Formula; System; Theory; Remark; log10 k_fwd (k_fwd in s⁻¹, adsorbed reactant) at 250 °C
W (110), bare; "reaction Zr(NMe2)4 → C8H23N4Zr* + H* (by C-H scission; Zr(NMe2)4 = tetrakis(dimethylamido)zirconium) at a full inhibitor layer of aniline (bound by aniline → C6H6N* + ½ H2; 2.7 per nm²), at a gas pressure of 10 Pa, in a 1.48 nm² simulation cell"; transition-state theory on rev-vdW-DF2//r2SCAN+rVV10; "not checked against measurements; an unconfirmed saddle; with estimated vibrations"; -1.5